Compound	Symmetry	Method	Lifetime of electrons at 2 eV by G0W0 [fs]	Inelastic mean free path of electrons at 2 eV by G0W0 [nm]	Inelastic mean free path of electrons at 5 eV by G0W0 [nm]	Lifetime of holes at 2 eV by G0W0 [fs]	Inelastic mean free path of holes at 2 eV by G0W0 [nm]
niobium palladium sulfide Nb2PdS6	C2/m, monoclinic	G₀W₀@r²SCAN	6.1	1.3	0.5	7.4	1.5